First-principles data

tetragonal ordered Cs$_{0.5}$Rb$_{0.5}$F [P4/mmm, tetragonal] by PET-MAD-S 1.6 (machine-learned potential) → RbF–CsF mixing energy (Fm-3m endmembers as reference) 19.49 meV/atom